Calculated properties

We ran DFT (PBEsol) on TaSiCSn (Pmm2, No. 25) (at 5 GPa) and found that its density of states N(E) averaged over approximately E_F ± 0.2 eV is 0.521 states/eV per atom and its average Fermi velocity is 4.042 10⁵ m/s.
When Zr2V3N5 (R-3m) is calculated with DFT (PBEsol), the volume is 9.8 Å^3/atom.
When CdCl2-type cobalt chloride (+1.6% uniaxial strain along [11-20], other dimensions held) is calculated with LDA (VWN), the net magnetic moment μ is 1.00 μB/atom.
When Hf2NbTi2C5 (R3m) (+1.5% biaxial strain in the (0001) plane, other dimensions held) is calculated with DFT (PBE), the density of states N(E) averaged over approximately E_F ± 0.2 eV is 0.236 states/eV per atom, the energy relative to the unstrained structure is 9.501 meV atom⁻¹ and the average in-plane normal stress (+ tensile, − compressive) is 8.793 GPa.